Hf2TiVTa4Ge4 (Amm2) | PET-MAD-S 1.6 (machine-learned potential) (remark: doubtful: the cell and its end members may not have kept one structure) | energy of mixing ΔE_mix (reference states: HfTiTa₂Ge₂ and HfVTa₂Ge₂, both in space group I4mm) -1.573 meV atom⁻¹